Computed values

B3LYP-D4/C-PCM gives the second transition state in the aqueous cleavage of the Si-O bond of Si(OH)F2-OSiH3 (a cluster model of SiO2) by water (helped by ethylenediamine) (3 further explicit waters, etchant at 1 mol/L, associative path; at this point: Si-O breaks) a Si–O(leaving group) distance of 2.286 angstrom and a magnitude of the imaginary wavenumber of 182 cm^-1.